Simulation summary

PET-MAD-S 1.6 (machine-learned potential) gives La8Sb2Te4SeS [#12] a modulus of rigidity (Hill average) of 28.74 GPa, a polycrystalline Young's modulus (Hill) of 73.99 GPa, a maximum zone-centre vibrational frequency of the computational cell of 215.7 cm-1, a mixing enthalpy with respect to P2/m La4SbTe2Se and P2/m La4SbTe2S of 0.463 meV/atom, a VRH Poisson's ratio of 0.287 and a polycrystalline longitudinal sound velocity of 3.901 km/s.
PBEsol predicts that neutral Sc_Co in Sc3CoAu2 intermetallic [#123] (calculated in a cell of 24 atoms) has an average outward displacement of the defect's nearest neighbors of 0.131 Å and a largest atomic shift in the host crystal of 0.217 Å.
N12 gives neutral O_i in Ga2MnWO8 (gallium manganese tungsten oxide) [#65] (relative to the pure elements, supercell of 24 atoms) (remark: doubtful: it includes the strain energy of another functional's geometry) a defect formation enthalpy ΔHf of 2.2 eV.
HSE06 predicts that S substituting for Br in K2OsBr6 [Fm-3m] (16.7% S) (remark: doubtful: a missing or small moment may come from starting with too little spin, or none) has a net magnetic moment of the simulation cell (spin only) of 1.002 μ_B and a largest local spin magnetic moment μ_spin of 0.501 μ_B.
HSE06 predicts that GeBi2S4 [#166] has an electron effective mass m* of 0.23 mₑ.
r²SCAN gives neutral V_N in Ca3GaN (calcium gallium nitride) [#221] (calculated in a cell of 35 atoms) a N(E) within ~0.4 eV of EF of 0.655 states/eV per atom.
PBEsol predicts that Cu2Al2Se2TeS [#1] has a polycrystalline longitudinal sound velocity of 4.827 km/s, a polycrystalline transverse sound velocity of 2.478 km/s and a ΘD (elastic) of 296.1 K.
HSE06 gives the (100) surface plane of AlBiO4 (aluminum bismuth oxide) [#65] (6.5-Å-thick slab) an E_vac − E_VBM of 8.2 eV.